First-principles data

Formula; Space group; Case; Theory; Result
GaN; -; Ru-on-Ga substitution (RuGa), charge +2, spin 1/2, about Cs symmetry, nucleus: Ga with 4 N at 1.92 to 2.02 Å, 3.24 Å from the atom with the most spin, mean of 2 alike; HSE06 hybrid DFT; "⁶⁹Ga quadrupolar coupling constant CQ 27.9 MHz; electric field gradient asymmetry parameter 0.16; net unpaired spin inside the atomic Voronoi polyhedron 0.003 electrons; integrated p spin density inside the atomic PAW sphere 0.002 electrons; d-orbital spin population in the atom's PAW sphere 0.001 electrons"
β-Ga2O3; C2/m; vanadium-on-Ga substitution, charge +1, spin 1/2, on the Ga site with 6 O at a mean 2.00 Å, about Cs symmetry, nucleus: Ga with 6 O at 1.93 to 2.08 Å, 3.07 Å from the atom with the most spin, mean of 2 alike; PBEsol on HSE06 geometries; "⁶⁹Ga quadrupolar coupling constant CQ 14.6 MHz; net unpaired spin inside the atomic Voronoi polyhedron 0.010 electrons"